{"compound": "chlorinated α-Al2O3(0001) (5.1 terminal Cl/nm², 5.1 bridging OH/nm²)", "system": "surface O atom (bonded to 3 Al, and to Si of the adsorbate; 2.6 Å below the adsorbate-free surface's top heavy atom) beside the adsorbed product of the step O-H* + SiH2(NEt2)2 → O-SiH2(NEt2)* + HNEt2, at a coverage of 0.73/nm²", "method": "r2SCAN on r2SCAN+rVV10 geometries", "remark": "the product may have lower forms", "net Bader charge of the oxygen atom in the ground state [e]": -1.67, "O Bader charge (core-hole state, incl. hole charge) [e]": -0.97}
{"compound": "gas-phase conversion of AlH2(CH3) to AlH3 via protonolysis by H2 with release of CH4", "method": "PW6B95-D3(BJ)//ωB97X-D3(BJ)", "remark": "the same calculation in ωB97M-V missed its lab check on activation energies", "H(TS) − H(separated reactants) at 298 K on the singlet (S = 0) surface [kJ mol⁻¹]": 104.2}
{"compound": "bare GaAs(110)", "system": "Si atom (in SiH3; bonded to 3 H, and to As of the surface) of the adsorbed product of the step SiH3(NiPr2) → SiH3* + NiPr2*, coverage 0.74 per nm²", "method": "PBEsol ΔSCF on r2SCAN+rVV10 geometries", "remark": "not checked against measurements; the product may have lower forms", "Si 2p3/2 BE shift from the gas-phase SiH3(NiPr2) value for Si with bonds to 3 H and N [eV]": -1.04}
{"compound": "gaseous Cu(nacnac)(SMe2)", "system": "name: (dimethyl sulfide)(N,N'-dimethyl-2,4-pentanediiminato)copper", "method": "r2SCAN-D4//ωB97X-D3(BJ)", "remark": "not checked against measurements", "vertical ionization energy [eV]": 6.07, "adiabatic ionization energy [eV]": 5.97}
{"compound": "adsorbate-free CoSi2(111) cut to expose an intact Si-Co-Si sandwich layer", "system": "surface Si atom (bonded to 3 Co and 3 Si, and to Cl of the adsorbate; level with the adsorbate-free surface's top heavy atom; one of 3 alike) beside reacted WCl6 (split into Cl5W (on Co and Si) and Cl (on Si)), at a coverage of 0.91/nm²", "method": "r2SCAN ΔSCF on r2SCAN+rVV10 geometries", "remark": "its lab check passed, but had no case like this; other products may be lower", "Si 2p3/2 binding energy (referenced to the Fermi level, calibrated to one measured line) [eV]": 99.72, "ΔBE(Si 2p3/2) vs. the substrate peak [eV]": 0.33, "initial-state term of ΔE_B(Si 2p3/2) relative to the substrate line [eV]": 0.33, "final-state (screening) contribution to the Si 2p3/2 binding energy shift from the substrate line [eV]": 0.00}
{"compound": "Hf", "space_group": "P63/mmc", "system": "Ir on Hf's site at the I2 stacking fault on (0001)", "method": "RPBE on r2SCAN geometries", "remark": "not checked against measurements; a lower structure may be missing", "segregation energy at the site closest to the fault plane (negative = bound) [eV]": -0.098, "minimum segregation energy among sites near the fault, negative if attractive [eV]": -0.169}
{"compound": "amorphous GaZnO_x (Ga/Zn = 5/1)", "system": "O atom (of those within 4 Å) whose 1s level changes most at an O vacancy holding one H (charge -1; with two electrons trapped on metals)", "method": "r2SCAN ΔSCF", "remark": "not checked against measurements; a learned potential made the glass; some sites include a lasting rearrangement of the glass", "1-sigma scatter of the oxygen 1s core-electron binding energy shift (ΔCEBE) across 27 sites [eV]": 0.48}
{"compound": "vapor-phase oxidative addition (OA) step IrH(PF3)3 + Si2H6 → IrH(SiH3)2(PF3)3", "method": "transition-state theory with Eckart tunneling on r2SCAN-D4//ωB97X-D3(BJ)", "remark": "the same calculation in ωB97M-V missed its lab check on rates; overstated, as the saddle lies below the reactants; may be far slower at low pressure", "log10 rate constant (cm3 molecule-1 s-1, 100 °C, high-P limit)": -14.6, "log10 rate constant (cm3 molecule-1 s-1, 200 °C, high-P limit)": -14.7, "log10 rate constant (cm3 molecule-1 s-1, 300 °C, high-P limit)": -14.8, "log10 rate constant (cm3 molecule-1 s-1, 400 °C, high-P limit)": -14.9}